Simulation summary

| Formula | Symmetry | Functional | Result |
|---|---|---|---|
| melilite-type Ho2Be2SiO7 | - | r2SCAN | V_zz(Be) -0.43 ×10²¹ V/m²; asymmetry parameter η of the Be EFG tensor 0.63; Be quadrupolar coupling magnitude 0.555 MHz; position of the highest-frequency peak in the beryllium NQR spectrum 0.296 MHz; V_zz(Si) 0.059 ×10²¹ V/m²; asymmetry parameter η of the Si EFG tensor 0.00 |
| BaMgPdAu | R3m | r2SCAN | V_zz(Ba) -9.65 ×10²¹ V/m²; asymmetry parameter η of the Ba EFG tensor 0.00; Ba quadrupolar coupling magnitude 55.1 MHz; position of the highest-frequency peak in the barium NQR spectrum 27.5 MHz; V_zz(Mg) 2.61 ×10²¹ V/m²; asymmetry parameter η of the Mg EFG tensor 0.00 |
| NaMgH3 | Pnma | r2SCAN | V_zz(Na) -0.45 ×10²¹ V/m²; asymmetry parameter η of the Na EFG tensor 0.69; Na quadrupolar coupling magnitude 1.12 MHz; position of the highest-frequency peak in the sodium NQR spectrum 0.606 MHz; V_zz(Mg) 0.107 ×10²¹ V/m²; asymmetry parameter η of the Mg EFG tensor 0.49 |
| BaYNiSe3 | No. 63 | r²SCAN+rVV10 | V_zz(Ba) 2.55 ×10²¹ V/m²; asymmetry parameter η of the Ba EFG tensor 0.42; Ba quadrupolar coupling magnitude 14.5 MHz; position of the highest-frequency peak in the barium NQR spectrum 7.48 MHz; V_zz(Y) -1.53 ×10²¹ V/m²; asymmetry parameter η of the Y EFG tensor 0.99 |
| C13H14N4S | No. 7 | r²SCAN+rVV10 | V_zz(S) 21.1 ×10²¹ V/m²; asymmetry parameter η of the S EFG tensor 0.68; S quadrupolar coupling magnitude 35.4 MHz; position of the highest-frequency peak in the sulfur NQR spectrum 19.0 MHz |
| Ba2Fe2Si2C | No. 12 | r2SCAN | V_zz(Ba) 3.40 ×10²¹ V/m²; asymmetry parameter η of the Ba EFG tensor 0.63; Ba quadrupolar coupling magnitude 19.4 MHz; position of the highest-frequency peak in the barium NQR spectrum 10.3 MHz; V_zz(Fe) -4.15 ×10²¹ V/m²; asymmetry parameter η of the Fe EFG tensor 0.22 |
| SbPOF8 | No. 14 | r²SCAN+rVV10 | V_zz(Sb) 12.1 ×10²¹ V/m²; asymmetry parameter η of the Sb EFG tensor 0.24; Sb quadrupolar coupling magnitude 158 MHz; position of the highest-frequency peak in the antimony NQR spectrum 47.0 MHz; V_zz(P) -4.79 ×10²¹ V/m²; asymmetry parameter η of the P EFG tensor 0.04 |
| Fe8Co2Ni | No. 12 | r2SCAN | V_zz(Co) -1.41 ×10²¹ V/m²; asymmetry parameter η of the Co EFG tensor 0.32; Co quadrupolar coupling magnitude 14.4 MHz; position of the highest-frequency peak in the cobalt NQR spectrum 3.04 MHz; V_zz(Ni) 1.30 ×10²¹ V/m²; asymmetry parameter η of the Ni EFG tensor 0.67 |